DFT results

r²SCAN+rVV10 gives RbTlMgCl4 in P2_1/m, monoclinic an electrons per atom (filled shells, Rb 4p) of 6.0, a band centre from the valence band top (filled shells, Rb 4p) of -8.88 eV, an electrons per atom (filled shells, Tl 6s) of 1.9, a band centre from the valence band top (filled shells, Tl 6s) of -2.88 eV, an electrons per atom (filled shells, Tl 6p) of 0.8 and an electrons per atom (filled shells, Cl 3p) of 5.7.
DFT-HSE06 predicts that RbTlPuSe3 in P2_1/m, monoclinic has a calculated band gap of 0.81 eV.